Formula  Space group  Functional  ρλ along the c-axis [10⁻¹⁶ Ω m²]
Ta5Ru  P4/mmm  r2SCAN  20.30
Y3Ag2Al  P4/mmm  r2SCAN  29.00